First-principles data

Mg2Au3Ga2 in C2/m by r²SCAN -> nearest neighbours (Au–Ga) 2.62 Å, nearest neighbours (Mg–Au) 2.72 Å
Li₃SmBi₂ in #164 by r²SCAN -> mean Bader basin volume (Li) 4.0 Å³, mean Bader basin volume (Sm) 21.9 Å³, mean Bader basin volume (Bi) 52.9 Å³
Nd₃FeGaS₇ in #173 by r²SCAN -> mean spins with what they induce (Fe) 3.89 μB
Cr₄Mn₅Al in #123 by r²SCAN -> absorption of a small sphere in water (400 to 700 nm) 12 μm²/μm³, absorption of a small sphere in water (700 to 1350 nm) 8.0 μm²/μm³
Y2Ru2Zn in Immm by r²SCAN -> reflectance (450 nm) 55 %, reflectance (550 nm) 50 %, reflectance (633 nm) 53 %, reflectance (650 nm) 53 %
BaSrCr2O8 in R-3 by r²SCAN -> electrons per atom (filled shells, Ba 5p) 5.9, band centre from the valence band top (filled shells, Ba 5p) -9.91 eV, electrons per atom (filled shells, Cr 3d) 3.9, band centre from the valence band top (filled shells, Cr 3d) -3.31 eV, electrons per atom (filled shells, O 2p) 4.8, band centre from the valence band top (filled shells, O 2p) -1.71 eV
Hf₂CoCu₃Al₂ in #156 by r²SCAN -> net magnetic moment 0.00 μB/atom
Al₃Np(BO₃)₄ in #5 by r²SCAN -> net magnetic moment 0.20 μB/atom